First-principles data

amorphous In-Ga-O with In:Ga = 3:1, O atom (bonded to 1 In and 1 Ga; 2.71 Å from the defect) at interstitial H (charge +1; as a hydroxyl; nearest metals In at 2.5 Å, In at 2.7 Å, In at 2.9 Å, In at 3.0 Å and In at 3.1 Å) by LAK on r2SCAN geometries (remark: such values missed their lab check; a learned potential made the glass) → ¹⁷O quadrupole coupling C_Q (eQV_zz/h) -5.54 MHz
amorphous In-Ga-Zn oxide (In:Ga:Zn = 1:1:2), O atom (bonded to 1 In, 1 Ga and 2 Zn at 1.82 to 2.26 Å), defect-free, quenched sample 8 by LAK on r2SCAN geometries (remark: such values missed their lab check; a learned potential made the glass) → ¹⁷O quadrupole coupling C_Q (eQV_zz/h) 4.42 MHz
amorphous Ga-Zn-O with Ga:Zn = 2:1, O atom (bonded to 2 Ga and 2 Zn; 2.20 Å from the defect) at an O vacancy with one H 3.4 Å away (charge +1; as H on metal; the missing O was bonded to 2 Ga and 1 Zn; the metals nearest to the vacant site are Ga at 1.7 Å, Ga at 2.0 Å, Zn at 2.1 Å, Ga at 3.3 Å and Zn at 3.4 Å) by r²SCAN (remark: such values missed their lab check; a learned potential made the glass) → ¹⁷O quadrupole coupling C_Q (eQV_zz/h) 2.59 MHz, quadrupolar asymmetry parameter ηQ 0.39
amorphous InGaZnO₄ cooled from the melt at 3 K/ps, O atom (bonded to 3 In and 1 Ga; 3.40 Å from the defect) at an O vacancy with one H 2.9 Å away (charge -1; as H on metal; the missing O was bonded to 3 In; the metals nearest to the vacant site are In at 1.9 Å, In at 1.9 Å, In at 2.0 Å, Zn at 2.9 Å and Ga at 3.5 Å) by HSE06 on r2SCAN geometries (remark: such values missed their lab check; a learned potential made the glass; metals trap two of the electrons, and in HSE06 such forms are almost never as stable as charge +1; includes a lasting rearrangement of the glass) → ¹⁷O quadrupole coupling C_Q (eQV_zz/h) -2.59 MHz
amorphous In-Zn-O with In:Zn = 1:1, O atom (bonded to 3 In and 1 Zn at 2.09 to 2.22 Å), quenched structure 6, no defects by LAK on r2SCAN geometries (remark: such values missed their lab check; a learned potential made the glass) → ¹⁷O quadrupole coupling C_Q (eQV_zz/h) -2.90 MHz
amorphous 1:4:1 indium-gallium-zinc oxide, O atom (bonded to 3 Ga and 1 Zn at 1.85 to 2.17 Å), quenched structure 7, no defects by r2SCAN with semicore states (remark: such values missed their lab check; a learned potential made the glass) → ¹⁷O quadrupole coupling C_Q (eQV_zz/h) -2.41 MHz
amorphous In-Zn-O with In:Zn = 1:5, O atom (bonded to 1 In and 3 Zn; 3.97 Å from the defect) at interstitial H (charge -1; as a hydroxyl; nearest metals Zn at 2.4 Å, Zn at 2.4 Å, In at 2.6 Å, Zn at 2.7 Å and In at 2.9 Å) by r²SCAN (remark: such values missed their lab check; a learned potential made the glass; it may ionize in a larger cell; metals trap two of the electrons, and in HSE06 such forms are almost never as stable as charge +1) → ¹⁷O quadrupole coupling C_Q (eQV_zz/h) 2.27 MHz, quadrupolar asymmetry parameter ηQ 0.50
amorphous In-Ga-Zn oxide (In:Ga:Zn = 1:3:6), O atom (bonded to 1 Ga and 2 Zn; 3.14 Å from the defect) at an O vacancy holding one H (charge +1; as H on metal; the missing O was bonded to 1 Ga and 3 Zn; nearest metals Zn at 1.6 Å, Ga at 2.3 Å, Zn at 2.5 Å, Ga at 3.0 Å and Zn at 3.2 Å) by LAK on r2SCAN geometries (remark: such values missed their lab check; a learned potential made the glass) → ¹⁷O quadrupole coupling C_Q (eQV_zz/h) -5.02 MHz
amorphous In-Ga-Zn oxide (In:Ga:Zn = 3:1:1), O atom (bonded to 3 In and 1 Zn; 3.87 Å from the defect) at interstitial H (charge +1; as a hydroxyl; nearest metals In at 2.6 Å, In at 2.6 Å, In at 2.6 Å, Ga at 2.7 Å and In at 2.8 Å) by LAK on r2SCAN geometries (remark: such values missed their lab check; a learned potential made the glass; includes a lasting rearrangement of the glass) → ¹⁷O quadrupole coupling C_Q (eQV_zz/h) 2.80 MHz
amorphous Ga-Zn-O with Ga:Zn = 1:1, O atom (bonded to 1 Ga and 2 Zn at 1.82 to 1.95 Å) (the higher in coupling of 2 such), quenched structure 6, no defects by LAK on r2SCAN geometries (remark: such values missed their lab check; a learned potential made the glass) → ¹⁷O quadrupole coupling C_Q (eQV_zz/h) 5.50 MHz
amorphous 1:2:1 indium-gallium-zinc oxide, O atom (bonded to 1 In, 2 Ga and 1 Zn; 2.69 Å from the defect) at interstitial H (charge -1; as a hydroxyl; nearest metals Ga at 2.3 Å, Ga at 2.4 Å, In at 2.5 Å, Ga at 2.6 Å and In at 2.9 Å) by LAK on r2SCAN geometries (remark: such values missed their lab check; a learned potential made the glass; metals trap two of the electrons, and in HSE06 such forms are almost never as stable as charge +1; includes a lasting rearrangement of the glass) → ¹⁷O quadrupole coupling C_Q (eQV_zz/h) 3.05 MHz
amorphous Ga-Zn-O with Ga:Zn = 5:1, O atom (bonded to 2 Ga and 1 Zn; 3.90 Å from the defect) at interstitial H (charge -1; as a hydroxyl; nearest metals Ga at 2.5 Å, Zn at 2.6 Å, Ga at 2.7 Å, Zn at 2.8 Å and Ga at 3.0 Å) by LAK on r2SCAN geometries (remark: such values missed their lab check; a learned potential made the glass; metals trap two of the electrons) → ¹⁷O quadrupole coupling C_Q (eQV_zz/h) 5.49 MHz
amorphous In-Zn oxide (In:Zn = 2:1), O atom (bonded to 2 In and 2 Zn; 3.27 Å from the defect) at an O vacancy (charge 0; the missing O was bonded to 3 In; nearest metals In at 1.6 Å, In at 2.0 Å, In at 2.4 Å, Zn at 3.1 Å and In at 3.5 Å) by r²SCAN (remark: such values missed their lab check; a learned potential made the glass) → ¹⁷O quadrupole coupling C_Q (eQV_zz/h) -1.55 MHz, quadrupolar asymmetry parameter ηQ 0.44
amorphous In-Zn oxide (In:Zn = 1:3), O atom (bonded to 2 In and 2 Zn; 3.85 Å from the defect) at an O vacancy (charge +2; the missing O was bonded to 4 Zn; nearest metals Zn at 1.8 Å, Zn at 1.9 Å, Zn at 2.0 Å, Zn at 2.1 Å and Zn at 3.0 Å) by LAK on r2SCAN geometries (remark: such values missed their lab check; a learned potential made the glass) → ¹⁷O quadrupole coupling C_Q (eQV_zz/h) -3.00 MHz
amorphous In-Ga-O with In:Ga = 1:2, O atom (bonded to 2 In and 2 Ga; 2.72 Å from the defect) at interstitial H (charge -1; as H on metal; nearest metals Ga at 1.6 Å, Ga at 1.8 Å, Ga at 2.9 Å, Ga at 3.1 Å and In at 3.2 Å) by HSE06 on r2SCAN geometries (remark: such values missed their lab check; a learned potential made the glass; usually not the lowest form at this charge; includes a lasting rearrangement of the glass) → ¹⁷O quadrupole coupling C_Q (eQV_zz/h) 3.13 MHz
amorphous In-Zn oxide (In:Zn = 1:2), O atom (bonded to 2 In and 2 Zn; 3.15 Å from the defect) at interstitial H (charge -1; as a hydroxyl; nearest metals Zn at 2.3 Å, In at 2.4 Å, Zn at 2.5 Å, Zn at 2.6 Å and In at 3.1 Å) by r²SCAN (remark: such values missed their lab check; a learned potential made the glass; it may ionize in a larger cell; metals trap two of the electrons, and in HSE06 such forms are almost never as stable as charge +1; includes a lasting rearrangement of the glass; the sign means little, as η is near 1) → ¹⁷O quadrupole coupling C_Q (eQV_zz/h) 2.28 MHz, quadrupolar asymmetry parameter ηQ 0.98
amorphous 2:3:1 indium-gallium-zinc oxide, O atom (bonded to 1 In, 1 Ga and 2 Zn; 3.13 Å from the defect) at an O vacancy holding two H (charge +2; as one H on metal and a hydroxyl; the missing O was bonded to 1 In and 2 Ga; nearest metals Ga at 1.8 Å, In at 2.2 Å, Ga at 2.5 Å, Ga at 3.4 Å and Ga at 3.8 Å) by r²SCAN (remark: such values missed their lab check; a learned potential made the glass; the sign means little, as η is near 1) → ¹⁷O quadrupole coupling C_Q (eQV_zz/h) 2.09 MHz, quadrupolar asymmetry parameter ηQ 0.98
amorphous In-Ga-O with In:Ga = 1:5, O atom (bonded to 1 In and 2 Ga; to 2 Ga without the defect; 3.09 Å from the defect) at interstitial H (charge -1; as a hydroxyl; nearest metals Ga at 2.4 Å, In at 2.6 Å, Ga at 2.6 Å, Ga at 2.9 Å and In at 3.2 Å) by LAK on r2SCAN geometries (remark: such values missed their lab check; a learned potential made the glass; metals trap two of the electrons, and in HSE06 such forms are almost never as stable as charge +1; includes a lasting rearrangement of the glass) → ¹⁷O quadrupole coupling C_Q (eQV_zz/h) 4.96 MHz
Ga₂O₃ in the amorphous state, O atom (bonded to 3 Ga; 2.76 Å from the defect) (the lower in coupling of 2 such) at an O vacancy holding one H (charge +1; as H on metal; the missing O was bonded to 3 Ga; nearest metals Ga at 1.9 Å, Ga at 2.2 Å, Ga at 2.6 Å, Ga at 2.7 Å and Ga at 2.9 Å) by r²SCAN (remark: such values missed their lab check; a learned potential made the glass) → ¹⁷O quadrupole coupling C_Q (eQV_zz/h) 4.60 MHz, quadrupolar asymmetry parameter ηQ 0.36
amorphous 5:1:6 indium-gallium-zinc oxide, O atom (bonded to 1 In and 2 Zn; 3.83 Å from the defect) at an O vacancy (charge 0; the missing O was bonded to 1 In and 3 Zn; nearest metals In at 1.8 Å, Zn at 1.9 Å, Zn at 2.1 Å, Zn at 2.7 Å and Zn at 3.7 Å) by r²SCAN (remark: such values missed their lab check; a learned potential made the glass) → ¹⁷O quadrupole coupling C_Q (eQV_zz/h) 4.01 MHz, quadrupolar asymmetry parameter ηQ 0.59
amorphous 10:1:1 indium-gallium-zinc oxide, O atom (bonded to 4 In at 2.15 to 2.24 Å), quenched structure 5, no defects by r2SCAN with semicore states (remark: such values missed their lab check; a learned potential made the glass) → ¹⁷O quadrupole coupling C_Q (eQV_zz/h) -1.19 MHz
amorphous In-Ga-Zn oxide (In:Ga:Zn = 3:2:1), O atom (bonded to 2 Ga and 1 Zn; 3.53 Å from the defect) at an O vacancy holding one H (charge -1; as H on metal; the missing O was bonded to 2 In, 1 Ga and 1 Zn; nearest metals Ga at 1.6 Å, In at 2.1 Å, In at 2.2 Å, Zn at 2.9 Å and Zn at 3.0 Å) by LAK on r2SCAN geometries (remark: such values missed their lab check; a learned potential made the glass; it may ionize in a larger cell; metals trap two of the electrons, and in HSE06 such forms are almost never as stable as charge +1) → ¹⁷O quadrupole coupling C_Q (eQV_zz/h) 5.18 MHz
amorphous In-Ga oxide (In:Ga = 2:1), O atom (bonded to 3 In; 2.91 Å from the defect) at two interstitial H from a split H2 (charge 0; as one H on metal and a hydroxyl; the metals nearest to either H are In at 1.7 Å, Ga at 2.5 Å, In at 2.7 Å, In at 2.8 Å and In at 3.0 Å) by r²SCAN (remark: such values missed their lab check; a learned potential made the glass) → ¹⁷O quadrupole coupling C_Q (eQV_zz/h) 5.08 MHz, quadrupolar asymmetry parameter ηQ 0.30
amorphous In-Zn-O with In:Zn = 5:1, O atom (bonded to 2 In and 2 Zn; 3.73 Å from the defect) at interstitial H (charge -1; as a hydroxyl; nearest metals Zn at 2.5 Å, In at 2.6 Å, In at 2.9 Å, In at 2.9 Å and In at 3.0 Å) by r²SCAN (remark: such values missed their lab check; a learned potential made the glass; it may ionize in a larger cell; metals trap two of the electrons, and in HSE06 such forms are almost never as stable as charge +1) → ¹⁷O quadrupole coupling C_Q (eQV_zz/h) 2.54 MHz, quadrupolar asymmetry parameter ηQ 0.24
amorphous In-Ga oxide (In:Ga = 1:1), O atom (bonded to 3 Ga; 2.44 Å from the defect) at an O vacancy (charge +2; the missing O was bonded to 1 In and 3 Ga; nearest metals Ga at 2.2 Å, Ga at 2.3 Å, Ga at 2.3 Å, In at 2.7 Å and Ga at 3.0 Å) by HSE06 on r2SCAN geometries (remark: such values missed their lab check; a learned potential made the glass) → ¹⁷O quadrupole coupling C_Q (eQV_zz/h) 6.73 MHz
amorphous 2:1:1 indium-gallium-zinc oxide, O atom (bonded to 1 In, 1 Ga and 2 Zn; 3.00 Å from the defect) at an O vacancy with one H 2.3 Å away (charge -1; as H on metal; the missing O was bonded to 1 In, 1 Ga and 1 Zn; the metals nearest to the vacant site are Ga at 1.6 Å, In at 1.8 Å, Zn at 2.6 Å, Zn at 2.9 Å and Ga at 3.4 Å) by HSE06 on r2SCAN geometries (remark: such values missed their lab check; a learned potential made the glass; metals trap two of the electrons, and in HSE06 such forms are almost never as stable as charge +1; the sign means little, as η is near 1) → ¹⁷O quadrupole coupling C_Q (eQV_zz/h) 2.82 MHz
amorphous 2:1:3 indium-gallium-zinc oxide, O atom (bonded to 1 In and 3 Zn; 3.43 Å from the defect) at an O vacancy (charge 0; the missing O was bonded to 2 In and 2 Zn; nearest metals In at 1.6 Å, Zn at 1.8 Å, In at 2.3 Å, Zn at 2.5 Å and Zn at 3.4 Å) by r²SCAN (remark: such values missed their lab check; a learned potential made the glass) → ¹⁷O quadrupole coupling C_Q (eQV_zz/h) 1.57 MHz, quadrupolar asymmetry parameter ηQ 0.70
In₂O₃ in the amorphous state, O atom (bonded to 4 In at 2.13 to 2.21 Å), quenched structure 7, no defects by LAK on r2SCAN geometries (remark: such values missed their lab check; a learned potential made the glass) → ¹⁷O quadrupole coupling C_Q (eQV_zz/h) -1.22 MHz
amorphous 2:1:2 indium-gallium-zinc oxide, O atom (of a hydroxyl; neighbours Ga at 1.82 Å (which has 4 O), Zn at 1.99 Å (4 O); H at 1.000 Å; 1.0 Å from the defect) at interstitial H (charge -1; as a hydroxyl; nearest metals Ga at 2.3 Å, Zn at 2.4 Å, In at 2.9 Å, Zn at 3.1 Å and In at 3.3 Å) by r²SCAN (remark: such values missed their lab check; a learned potential made the glass; the structure isn't a minimum in HSE06; metals trap two of the electrons, and in HSE06 such forms are almost never as stable as charge +1; includes a lasting rearrangement of the glass) → ¹⁷O quadrupole coupling C_Q (eQV_zz/h) 6.57 MHz, quadrupolar asymmetry parameter ηQ 0.44
amorphous Ga-Zn-O with Ga:Zn = 1:2, O atom (bonded to 4 Zn at 1.94 to 2.23 Å), quenched structure 4, no defects by LAK on r2SCAN geometries (remark: such values missed their lab check; a learned potential made the glass; the sign means little, as η is near 1) → ¹⁷O quadrupole coupling C_Q (eQV_zz/h) -0.55 MHz